According to DFT (PBE), a neutral Si vacancy (site 2 of 2) in Sr3CaSi8 (R32) (24-atom cell, from the pure elements) has a defect formation energy of 0.97 eV.